Calculated properties

Calculations on KMnHfS3 (Cmcm) with r²SCAN yield a Mn magnetic moment of 3.67 μ_B and a Hf magnetic moment of -0.18 μ_B.

Calculations on Li2MnCr3O8 (C2/m) with r2SCAN+U yield a Mn magnetic moment of 2.68 μ_B.

Calculations on Mohr's salt ((NH4)2Fe(SO4)2·6H2O) with r2SCAN+U+rVV10 yield a Fe magnetic moment of 3.50 μ_B.

With r²SCAN, we obtain for Fe2Ni2Ga (R-3m) a Fe magnetic moment of 2.86 μ_B, a Ni magnetic moment of 0.63 μ_B and a Ga magnetic moment of -0.05 μ_B.

With r²SCAN, we obtain for TaNi14Ga (P4/mmm) a Ta magnetic moment of -0.11 μ_B.

With r2SCAN+rVV10, we obtain for CsPbRuBr6 (C2) a Ru magnetic moment of 0.73 μ_B.

Calculations on TiVF6 (R-3) with r2SCAN+U yield a Ti magnetic moment of 0.21 μ_B and a V magnetic moment of 2.11 μ_B.

Calculations on Eu3SbN (Pm-3m) with r2SCAN+rVV10 yield a Eu magnetic moment of 6.64 μ_B, a Sb magnetic moment of -0.14 μ_B and a N magnetic moment of -0.30 μ_B.